Simulation summary

Crystal; Space group; System; Theory; Result
double perovskite Ca2CoWO6; -; -; r2SCAN+U and HSE06; "ε_inf 4.39; ionic dielectric constant ε_ion 15.3; refractive index 2.10; linear birefringence 0.031; below-gap reflectance 0.125; electronic polarisability 14.8 Å³ per formula unit"
MoTeSe; R3m; -; hybrid DFT (HSE06); "ε_inf 14.1; refractive index 3.75; linear birefringence 1.434; below-gap reflectance 0.335; electronic polarisability 13.4 Å³ per formula unit"
CsZn2(BO3)Cl2; R32; mobile electrons; HSE06 with spin–orbit coupling; "maximum power factor divided by relaxation time at 300 K 2.9 ×10¹⁰ W/(m K² s); maximum power factor divided by relaxation time at 600 K 7.9 ×10¹⁰ W/(m K² s); maximum power factor divided by relaxation time at 900 K 14 ×10¹⁰ W/(m K² s)"
Ni20Al3B6; Fm-3m; -; DFT (r2SCAN); "pressure shift rate of the highest-frequency vibrational mode 4.2 cm-1/GPa; mode Grüneisen parameter of the highest-frequency phonon 1.70; minimum Grüneisen coefficient of vibrational modes with wavenumbers of at least 50 cm-1 1.28; bulk modulus 238 GPa"
K2NaGaP2; Ibam; -; r2SCAN+rVV10; "F_vib(50 K) 31 meV/atom; F_vib(100 K) 27 meV/atom; F_vib(200 K) 8 meV/atom; F_vib(298 K) -22 meV/atom; F_vib(600 K) -156 meV/atom; F_vib(1000 K) -394 meV/atom"
1T-Ta2CS2; -; -; PBEsol with spin–orbit coupling; "Drude plasma frequency 3.9 eV; root mean square electron velocity on the Fermi surface 0.63 ×10⁶ m/s; ω_log 19 meV; α²F(ω)/ω-weighted RMS phonon energy 32 meV; λ⟨(ħω)²⟩ 510 meV²; phonon energy at 50% of the integrated e-ph coupling strength λ 15 meV"
Ta2Si; I4/mcm; Si 2p XPS peak, reference: silicon, in space group 227; DFT (r2SCAN); "binding energy relative to the Fermi level 98.85 eV; core-level shift 0.06 eV; core-level shift excluding final-state screening 0.13 eV; screening contribution to the core-level shift -0.07 eV"
Pb3ZrTi2O9; Cm; -; DFT (r2SCAN); "highest linear electro-optical (Pockels) coefficient 39.3 pm/V; largest EO figure of merit n³r 554 pm/V; largest electro-optic n³r normalised to the permittivity along the field 8.14 pm/V"